Computed values

At the HSE06 level, Ge incorporated on the N sublattice (Ge(N)) in beta-Si3N4 (charge 0, spin 1/2, on the N site with 3 Si at a mean 1.73 Å, about C3h symmetry, nucleus: N with 3 Si at 1.76 Å, 2.84 Å from the atom with the most spin, mean of 2 alike) (remark: this charge is never the stable one) shows a principal ¹⁴N hyperfine value (smallest in size) of 17.7 MHz, a principal ¹⁴N hyperfine value (middle in size) of 17.7 MHz, a principal ¹⁴N hyperfine value (largest in size) of 31.6 MHz and a core-polarization part of the isotropic ¹⁴N hyperfine coupling of -4.34 MHz.